Task: estimate the r2SCAN+D3(BJ) result for an As-for-O substitution (site 3 of 5) in silica (SiO2) (space group C2, No. 5) (1 out of 16) (remark: doubtful: it includes the strain energy of another functional's geometry).
Answer: substitution energy 6.15 eV